compound; symmetry; case; functional; remark; energy relative to the P-6m2 order with 32% unlike pairs [meV/atom]
Hf2Zr2C2SeS; P3m1; P3m1 order with 5% unlike pairs; rSCAN; doubtful: it includes the strain energy of another functional's geometry; 3.537